Computed values

Within r²SCAN+rVV10, rhombohedral thallium arsenic selenide (R3m, #160) is found to have a formation energy from the elements of -0.4 eV per atom. Within HSE06, tetragonal AgCuMgSiS4 (I-4, #82) is found to have a formation energy from the elements of -0.8 eV per atom. Within r2SCAN, monoclinic Sr7Ru12O36(O2)2 (C2/m, #12) is found to have a formation energy from the elements of -1.6 eV per atom. Within HSE06, orthorhombic Ga2SiO5 (Pnnm, #58) is found to have a formation energy from the elements of -2.2 eV per atom. cubic Ni6PtO8 (Fm-3m, #225) was studied in r2SCAN, where its formation energy from the elements equals -1.0 eV per atom. hexagonal TlAl3Mo3O11 (P6_3mc, #186) was studied in r2SCAN, where its formation energy from the elements equals -2.5 eV per atom. trigonal lithium zirconium nitride (P-3m1, #164) was studied in r2SCAN, where its formation energy from the elements equals -1.3 eV per atom. tetragonal AlWO4 (P-42_1m, #113) was studied in r²SCAN+U, where its formation energy from the elements equals -2.6 eV per atom.